{"compound": "Ge2NbTiY2", "space_group": "P-4m2", "method": "PET-OMat-S (machine-learned potential)", "Voigt–Reuss–Hill shear modulus [GPa]": 43.42, "polycrystalline Young's modulus (Hill) [GPa]": 111.5, "C11 [GPa]": 122.6, "C12 [GPa]": 88.55, "C13 [GPa]": 50.65, "C33 [GPa]": 151.9}